Calculated properties

A substitutional phosphorus impurity at the boron site (P_{B}) in cubic BN (q = +1, 1 unpaired spin, defect density 1e20 cm⁻³, without phonon-carrier scattering) was studied in HSE06 (partly with r2SCAN force constants) + T-matrix and Boltzmann transport (remark: the same calculation in r2SCAN missed its lab check on dopants that give free carriers; the defect's scattering is probably a little low; leaves out scattering by the defect's spin or reorientation), where its lattice thermal conductivity at room temperature with a boundary scattering length of 20 nm equals 57.8 W/m-K, its lattice thermal conductivity at room temperature with a boundary scattering length of 100 nm equals 145 W/m-K and its lattice thermal conductivity at room temperature with a boundary scattering length of 1000 nm equals 294 W/m-K. Within rev-vdW-DF2, Ru in place of one Mo atom 1.4 Å below the Mo(100) surface (remark: this method missed its lab check on pure metals) is found to have a substitutional energy of Ru at the Mo site (μ_Ru and μ_Mo from the pure solids) of 0.53 eV and an energy change on moving the impurity to this site from an equivalent site 4.6 Å below the surface of 0.13 eV. Within scalar-relativistic CCSD(T), an isolated system of one neutral fluorine atom and one neutral rhenium atom (zero of energy at infinitely separated atoms, lowest electronic state obtained) (remark: not checked against measurements) is found to have a pair potential V(r) at r = 0.2 Å of 10501.0 eV, a pair potential V(r) at r = 0.3 Å of 4164.3 eV, a pair potential V(r) at r = 0.35 Å of 2764.0 eV, a pair potential V(r) at r = 0.4 Å of 1904.1 eV, a pair potential V(r) at r = 0.45 Å of 1353.9 eV and a pair potential V(r) at r = 0.5 Å of 982.7 eV. the reactant complex of the gas-phase reaction HfCl4 + Si(OSiH3)3 → HfCl3 + SiCl(OSiH3)3 (doublet; second reactant: a molecular model of an E′ centre, which is a threefold Si with an unpaired electron; surface modeled: silica) was studied in PW6B95-D3(BJ)//ωB97X-D3(BJ) (remark: not checked against measurements; strong spin-orbit coupling is left out), where its relative enthalpy at 298 K (vs. separated reactants) equals -62.5 kJ/mol. Within HSE06 on r2SCAN geometries, an O atom (bonded to 2 In and 1 Ga; 3.68 Å from the defect) at an O vacancy holding one H (charge -1; as H on metal; the missing O was bonded to 1 Ga and 3 Zn; nearest metals Zn at 2.0 Å, Ga at 2.0 Å, In at 2.1 Å, Zn at 2.8 Å and Ga at 2.9 Å) in amorphous InGaZnO4 generated with a cooling rate of 3 K/ps (remark: such values missed their lab check; a learned potential made the glass; metals trap two of the electrons, and in HSE06 such forms are almost never as stable as charge +1) is found to have a ¹⁷O QCC (C_Q) of 2.56 MHz. the reaction Ru(cymene)(chd)* → Ru(cyclo[C(CH(CH3)2)CHCHC(CH2)CHCH])(chd)* + H* on Ru(0001) precovered with 3.8 NH per nm² (1.59 nm² cell, chd: 1,3-cyclohexadiene, cymene: p-cymene) was studied in rev-vdW-DF2 (remark: this method missed its lab check on clean surfaces' barriers; it binds differently on the clean surface), where its transition-state destabilization relative to the clean surface, both energies referenced to the gas (positive = less stable) equals 0.79 eV. the reaction GeCl2(C2H4)(g) → GeCl2(g) + C2H4(g) was studied in ωB97M-V//ωB97X-D3(BJ) (remark: not checked against measurements), where its BDE at 0 K equals 0.25 eV. CH3C(O)OOH + SiH(OH)(PH2)(SiH3) → CH3COOH + Si(OH)2(PH2)(SiH3) (in water) (1 M in pure H2O, no dissociation, no explicit solvent waters) was studied in r2SCAN-D4/SMD//B3LYP-D4 (remark: checked against only a few measurements), where its free-energy change ΔG from reactants to products at 25 °C equals -427.0 kJ/mol. Within r2SCAN+rVV10, vacancy-compensated Er-doped Pca2₁ HfO2, Er on 6.25% of cation sites and vacancies on 1.56% of O sites ((111) film, +2% biaxial strain, one Hf30Er2O63 SQS) is found to have an average Bader charge per Er atom of 2.21 e, an average Bader charge per Hf atom of 2.73 e and an average Bader charge per O atom of -1.37 e. Within r2SCAN meta-GGA, an O atom (bonded to 3 In and 1 Zn; 3.36 Å from the defect) at an O vacancy (charge +2; the missing O was bonded to 2 In and 2 Zn; nearest metals In at 2.0 Å, Zn at 2.3 Å, Zn at 2.3 Å, In at 3.0 Å and Zn at 3.4 Å) in amorphous indium gallium zinc oxide with an atomic ratio of In:Ga:Zn = 3:1:1 (remark: such values missed their lab check; a learned potential made the glass; includes a lasting rearrangement of the glass) is found to have a ¹⁷O QCC (C_Q) of -2.41 MHz and an electric field gradient asymmetry parameter of 0.05. Within HSE06 hybrid DFT, an O vacancy with added N near the interface of amorphous HfO2 on amorphous InGa3Zn2O8 (0.2 Å into the amorphous HfO2 from interface 1) (remark: one site in one model; the passivant doesn't stay bonded at the defect; this method missed its lab check) is found to have an A_iso(14N) of the atom with the highest spin population, q = +4 of 22.6 MHz. gaseous Hf(OH)⁺ (singlet, cation of: hydroxohafnium) was studied in ωB97X-D3(BJ), where its zero-point energy EZP equals 0.348 eV. gaseous Sb(OEt)3 (name: triethoxoantimony) was studied in binary-encounter-Bethe (BEB) theory on Hartree-Fock orbitals with an ωB97M-V threshold (remark: not checked against measurements), where its peak electron-impact TICS equals 23.7 Å² and its electron impact energy at maximum σ_ion equals 80 eV. a cyclo[CH(SiH3)CHCHCHCH] adsorbate on IrSi(011) with Si termination (axes b < a < c) was studied in r2SCAN+rVV10//rev-vdW-DF2 (remark: the same calculation in rev-vdW-DF2 missed its lab check on binding energies; some starts fell apart, so it may be short-lived), where its harmonic Gibbs free energy of adsorption at 10 Pa and 200 °C equals -0.61 eV, its harmonic Gibbs free energy of adsorption at 10 Pa and 300 °C equals -0.31 eV and its harmonic Gibbs free energy of adsorption at 10 Pa and 400 °C equals -0.02 eV. Within PBE0-D3(BJ) on r2SCAN+rVV10 geometries, one CH4 molecule in bridged organosilica glass (SiCOH) with 25% CH2 and 75% O bridges (simulated as Si32C16O48H32) (bottleneck of a single cell, ring of 8 Si + 2 C + 6 O, center 1.49 Å from nearest unperturbed host atom, min. contact H–H 2.07 Å) (remark: not checked against measurements; the glass is a bond-switching model) is found to have a gas permeation barrier, taken as the maximum insertion energy along the easiest path through the glass with respect to the free gas of 0.82 eV and an overall diffusion barrier along the optimal minimum-energy path (MEP) through the glass, referenced to the lowest-energy site of 1.13 eV. Within r2SCAN with HSE06 band edges, As on Si's site in α-quartz SiO2 (P3221) (with the pure elements as reservoirs) (remark: not checked against measurements) is found to have an E_form (EF at midgap) of 6.88 eV and a lowest-formation-energy charge state at midgap of 1 e.